First-principles data

Within HSE06@PBE, a 2D sheet of Hg4TeSO8 (P2) (number of layers: 1) is found to have an electron affinity of 4.3 eV. intermetallic Ni6Co4CuAl (Imm2) was studied in MACE-MPA-0 (machine-learned potential), where its transverse sound velocity v_t of the polycrystalline aggregate equals 3.311 km s⁻¹ and its Debye temperature from elastic constants equals 491.9 K. Within HSE06, the strontium tantalum oxide Sr5Ta4O15 (P-3m1) is found to have a length of lattice vector a of 5.662 angstrom, a unit-cell parameter c of 11.56 angstrom, a calculated density of 7.252 g cm⁻³, a mean nearest-neighbour distance of 2.053 angstrom and a mean bond length at the Ta site for 3-fold coordination of 1.895 angstrom. In the lab, it shows a = 5.67, c = 11.42 Å (Ba5Ta4O15 type). A (11-20) slab of scandium indium selenide Sc2InSe (R-3m) (7.3 Å thick film) was studied in mBEEF, where its calculated E_gap equals 0.0 eV. Within PBEsol+SOC, LaCoIr (Imma) is found to have an electronic DOS in a window of about ±0.4 eV centered on the Fermi energy of 1.220 states/eV per atom. MgCu2SnSe4 (P-42m) was studied in PBEsol, where its elastic constant C44 equals 27.23 GPa and its ν_VRH equals 0.350. intermetallic Sc5Pd4Zn(1 0 1) (P4/mmm) (9.6 Å thick film) was studied in BEEF-vdW, where its electronic DOS in a window of about ±0.2 eV centered on the Fermi energy equals 0.871 states/eV per atom. A neutral Ga-on-Ni antisite in AgNi2GaF8 (Cmmm) (24-atom cell) was studied in PBEsol+DMFT, where its highest long-lived on-site d-electron moment in the paramagnetic (PM) phase equals 1.967 μ_B and its largest instantaneous d-electron local moment equals 1.976 μ_B. A (0 1 0) slab of barium nickel tetrafluoride (BaNiF4) (Cmc2_1) (21.6 Å thick film) was studied in PET-OMat-S (machine-learned potential), where its surface formation energy equals 0.3 J/m². Cd substituting for Ga (next to 3 As and 1 P) in Ga3Al2P2As3 (C2) (1 in 9) was studied in r2SCAN+rVV10, where its calculated widest gap in the density of states around E_F equals 1.674 eV and its calculated highest occupied to lowest unoccupied eigenvalue gap equals 0.000 eV. A neutral Sr vacancy (next to 4 Au and 8 Ge) in Sr2AuGe3 (Fmmm) (24-atom cell) was studied in r2SCAN, where its electronic DOS in a window of about ±0.4 eV centered on the Fermi energy equals 0.300 states/eV per atom. Within rev-vdW-DF2, Sn2ZrS2Se4 (Cm) (remark: doubtful: the gap is so narrow that the bands may be crossed or inverted) is found to have a calculated E_gap of 0.1 eV. Within LDA, a (100) film of Fe3Ir (about 8 Å thick ({0001} on the underlying hexagonal axes)) (remark: doubtful) is found to have an electronic DOS in a window of about ±0.2 eV centered on the Fermi energy of 1.198 states/eV per atom, a spin polarisation near the Fermi level of -19.49 % and a max. atomic spin moment m_s of 2.136 μ_B. A neutral vacant Li site in sodium lithium tantalum sulfide Na2LiTaS4 (P-42m) (pure-element reservoirs, 32-atom supercell) was studied in SevenNet-0 (machine-learned potential), where its formation energy E_f equals 2.7 eV. Within PET-OMat-S (machine-learned potential), the lanthanum hafnium arsenide LaHfAs2 (R-3m) is found to have a bulk modulus B_0 of 93 GPa. Within PBEsol, a (1 1 1) slab of dicesium uranium hexabromide (Cs2UBr6) (Fm-3m) (12.7 Å thick film) is found to have a total magnetic moment per atom of 0.2 μB/atom. Within BEEF-vdW, a (1 0 0) slab of actinium zinc vanadium nitride AcZn2VN4 (I-42m) (13.4 Å thick film) (remark: doubtful: it includes the strain energy of another functional's geometry) is found to have a surface formation energy of 1.2 J/m². Within vdW-DF3-opt1, a neutral native Ga interstitial in intermetallic BaAuZn2Ga (I4mm) (pure-element reservoirs, 25-atom supercell) (remark: doubtful: it includes the strain energy of another functional's geometry) is found to have a formation energy E_f of 0.8 eV. A 2D sheet of AlGaSeS (P-3m1) (4-layer) was studied in HSE06+D3, where its cleavage energy equals 0.2 J/m². A neutral Al-on-Sc antisite defect (site 1 of 2) in scandium indium aluminum nitride Sc3In2AlN6 (P-3m1) (pure-element reservoirs, 36-atom supercell) was studied in HSE06 (remark: doubtful: it includes the strain energy of another functional's geometry), where its formation energy E_f equals 2.2 eV. Rh substituting for Co in La5CoSn (P4/mmm) (1 in 4) was studied in PBEsol, where its electronic DOS in a window of about ±0.4 eV centered on the Fermi energy equals 1.183 states/eV per atom. The (100) surface of Zr2Co2Au (P4/mbm) (10.4 Å film) was studied in r2SCAN, where its calculated E_gap equals 0.0 eV. the barium magnesium lead oxide Ba6MgPbO2 (Fm-3m) was studied in SevenNet-0 (machine-learned potential), where its bulk modulus B_0 equals 39 GPa. intermetallic Hf2MnIn (P4/mmm) was studied in PET-OMat-S (machine-learned potential), where its atomic volume equals 19 A^3/atom. Within r2SCAN, a 2D sheet of MnGeTe3 (R-3) (number of layers: 1) is found to have a WF of 5.1 eV. The (001) surface of Sc3Se2S (Immm) (5.7 Å film) was studied in MS-B86bl, where its WF equals 2.8 eV. Within r2SCAN, intermetallic MgAu5Cu4 (P4/mmm) is found to have a calculated E_gap of 0.0 eV. TlRuTeO6(11-20) (P312) (5.3 Å thick film) was studied in r2SCAN, where its total magnetic moment per atom equals 0.1 μB/atom. Within HSE06, the barium radium telluride BaRa3Te4 (Pm-3m) is found to have a calculated density of 5.912 g cm⁻³, a mean nearest-neighbour distance of 3.597 angstrom, a length of lattice vector a of 7.194 angstrom, a mean bond length at the Ra site for 6-fold coordination of 3.597 angstrom and a mean bond length at the Ba site for 6-fold coordination of 3.597 angstrom. Within MACE-MPA-0 (machine-learned potential), K2AgAuSe2 (Amm2) is found to have an atomic volume of 29 A^3/atom. Within PET-OMat-S (machine-learned potential), intermetallic MoCo3(1 0 0) (Pmmn) (6.0 Å thick film) is found to have a surface formation energy of 2.6 J/m². Within MS-B86bl, MnP-type vanadium(II) sulfide (remark: doubtful: it includes the strain energy of another functional's geometry) is found to have a heat of formation of -0.8 eV atom⁻¹. In the lab, VS (phase not stated) shows a formation enthalpy of -45 kcal/mol (298 K).